{"compound": "Si3BP5", "space_group": "No. 8", "method": "r2SCAN+rVV10", "calculated density [g/cm3]": 2.36, "ΔE vs. competing phases [meV atom⁻¹]": 70, "cohesive energy [eV per atom]": 4.45}
{"compound": "Ca3SiO", "space_group": "No. 62", "method": "DFT-r2SCAN", "calculated density [g/cm3]": 2.63, "ΔE vs. competing phases [meV atom⁻¹]": -26, "cohesive energy [eV per atom]": 4.39}
{"compound": "Ni4Pd3Cu", "space_group": "No. 123", "method": "DFT-r2SCAN", "calculated density [g/cm3]": 10.32, "cohesive energy [eV per atom]": 4.35, "N(E_F) [per eV per atom]": 0.718}
{"compound": "Ti4In3B2", "space_group": "P63/mmc", "method": "DFT-r2SCAN", "calculated density [g/cm3]": 5.92, "ΔE vs. competing phases [meV atom⁻¹]": 184, "cohesive energy [eV per atom]": 4.63, "N(E_F) [per eV per atom]": 0.67}
{"compound": "Ni6CrO8", "space_group": "No. 225", "method": "r2SCAN+U", "calculated density [g/cm3]": 6.10, "ΔE vs. competing phases [meV atom⁻¹]": 44}
{"compound": "SrCuZnF7", "space_group": "C2/c", "method": "DFT-r2SCAN", "calculated density [g/cm3]": 4.79, "ΔE vs. competing phases [meV atom⁻¹]": 23, "cohesive energy [eV per atom]": 4.02}
{"compound": "TiW2Co", "space_group": "No. 225", "method": "DFT-PBEsol", "calculated density [g/cm3]": 14.00, "ΔE vs. competing phases [meV atom⁻¹]": 421, "N(E_F) [per eV per atom]": 0.91}
{"compound": "Hf3P2S3", "space_group": "C2/m", "method": "r2SCAN+rVV10", "calculated density [g/cm3]": 7.87, "ΔE vs. competing phases [meV atom⁻¹]": 53, "cohesive energy [eV per atom]": 6.08, "N(E_F) [per eV per atom]": 0.36}
{"compound": "FeScRuO5", "space_group": "No. 36", "method": "r2SCAN+U", "calculated density [g/cm3]": 4.81, "ΔE vs. competing phases [meV atom⁻¹]": 126}
{"compound": "MgNb2Si", "space_group": "No. 8", "method": "DFT-r2SCAN", "calculated density [g/cm3]": 5.52, "ΔE vs. competing phases [meV atom⁻¹]": 55, "cohesive energy [eV per atom]": 5.25, "N(E_F) [per eV per atom]": 0.56}
{"compound": "AlTiS3", "space_group": "P-1", "method": "r2SCAN+rVV10", "calculated density [g/cm3]": 2.94, "ΔE vs. competing phases [meV atom⁻¹]": 89, "cohesive energy [eV per atom]": 4.95, "N(E_F) [per eV per atom]": 0.13}
{"compound": "ZnSnSiO5", "space_group": "No. 2", "method": "r2SCAN+rVV10", "calculated density [g/cm3]": 4.94, "ΔE vs. competing phases [meV atom⁻¹]": 72, "cohesive energy [eV per atom]": 5.26}
{"compound": "murdochite (PbCu6O8)", "method": "r2SCAN+U", "calculated density [g/cm3]": 5.99, "ΔE vs. competing phases [meV atom⁻¹]": 22, "experiment": "density 6.1 g/cm³ (murdochite, calculated from unit cell, X-ray)"}
{"compound": "VPO5", "space_group": "No. 156", "system": "no spin", "method": "DFT-r2SCAN", "calculated density [g/cm3]": 2.64, "cohesive energy [eV per atom]": 5.29}
{"compound": "Fe3CoCuAl5", "space_group": "Pm", "method": "DFT-r2SCAN", "calculated density [g/cm3]": 5.74, "ΔE vs. competing phases [meV atom⁻¹]": 32, "cohesive energy [eV per atom]": 4.33, "N(E_F) [per eV per atom]": 0.43}
{"compound": "Pd2HfTaSe6", "space_group": "No. 12", "method": "r2SCAN+rVV10", "calculated density [g/cm3]": 7.61, "ΔE vs. competing phases [meV atom⁻¹]": 69, "cohesive energy [eV per atom]": 4.87, "N(E_F) [per eV per atom]": 0.22}
{"compound": "PtSnO4(CO2)", "space_group": "P21", "method": "r2SCAN+rVV10", "calculated density [g/cm3]": 6.39, "ΔE vs. competing phases [meV atom⁻¹]": 44, "cohesive energy [eV per atom]": 5.11}
{"compound": "LaNdAcMnPO3Te", "space_group": "P4/nmm", "method": "DFT-HSE06", "calculated density [g/cm3]": 6.80, "ΔE vs. competing phases [meV atom⁻¹]": 5}
{"compound": "Sc4Co2Pd5Sn4", "space_group": "P-42m", "method": "DFT-r2SCAN", "calculated density [g/cm3]": 8.11, "ΔE vs. competing phases [meV atom⁻¹]": 20, "cohesive energy [eV per atom]": 4.68, "N(E_F) [per eV per atom]": 0.34}
{"compound": "Ca2Ni2O5", "space_group": "No. 55", "method": "DFT-r2SCAN", "calculated density [g/cm3]": 4.66, "ΔE vs. competing phases [meV atom⁻¹]": 78, "cohesive energy [eV per atom]": 5.06, "N(E_F) [per eV per atom]": 0.13}
{"compound": "SrZrO3", "space_group": "No. 14", "method": "DFT-r2SCAN", "calculated density [g/cm3]": 4.92, "cohesive energy [eV per atom]": 6.67, "experiment": "SrZrO3 (Pnma): density 5.48 g/cm³"}
{"compound": "Bi2S5", "space_group": "No. 5", "method": "r2SCAN+rVV10", "calculated density [g/cm3]": 5.12, "ΔE vs. competing phases [meV atom⁻¹]": 36, "cohesive energy [eV per atom]": 3.21}
{"compound": "ScInN2", "space_group": "No. 10", "method": "DFT-r2SCAN", "calculated density [g/cm3]": 5.62, "ΔE vs. competing phases [meV atom⁻¹]": 199, "cohesive energy [eV per atom]": 4.94}
{"compound": "BiCoGeO5", "space_group": "No. 19", "method": "r2SCAN+U+rVV10", "calculated density [g/cm3]": 7.95, "ΔE vs. competing phases [meV atom⁻¹]": 27}
{"compound": "Ag2SiO5", "space_group": "No. 3", "method": "DFT-r2SCAN", "calculated density [g/cm3]": 4.51, "ΔE vs. competing phases [meV atom⁻¹]": 68, "cohesive energy [eV per atom]": 4.22, "N(E_F) [per eV per atom]": 0.14}
{"compound": "Bi2SnTe5", "space_group": "No. 12", "method": "r2SCAN+rVV10", "calculated density [g/cm3]": 7.12, "ΔE vs. competing phases [meV atom⁻¹]": 37, "cohesive energy [eV per atom]": 2.84}
{"compound": "PbScF7", "space_group": "No. 2", "method": "DFT-r2SCAN", "calculated density [g/cm3]": 5.14, "ΔE vs. competing phases [meV atom⁻¹]": 13, "cohesive energy [eV per atom]": 4.47}
{"compound": "KSrTaTcO6", "space_group": "No. 65", "method": "DFT-r2SCAN", "calculated density [g/cm3]": 6.62, "ΔE vs. competing phases [meV atom⁻¹]": -13, "cohesive energy [eV per atom]": 6.08}
{"compound": "LiMg2CoMn2O8", "space_group": "No. 96", "method": "r2SCAN+U", "calculated density [g/cm3]": 4.26, "ΔE vs. competing phases [meV atom⁻¹]": 31}
{"compound": "K3TiMnFeAs4", "space_group": "No. 39", "method": "r2SCAN+rVV10", "calculated density [g/cm3]": 3.43, "ΔE vs. competing phases [meV atom⁻¹]": 147, "cohesive energy [eV per atom]": 3.36, "N(E_F) [per eV per atom]": 0.07}
{"compound": "ZrRuP2", "space_group": "No. 12", "method": "r2SCAN+rVV10", "calculated density [g/cm3]": 6.74, "ΔE vs. competing phases [meV atom⁻¹]": 288, "cohesive energy [eV per atom]": 5.77, "N(E_F) [per eV per atom]": 0.15}
{"compound": "HfCuAg2", "space_group": "No. 129", "method": "DFT-r2SCAN", "calculated density [g/cm3]": 11.19, "ΔE vs. competing phases [meV atom⁻¹]": 98, "cohesive energy [eV per atom]": 4.00, "N(E_F) [per eV per atom]": 0.50}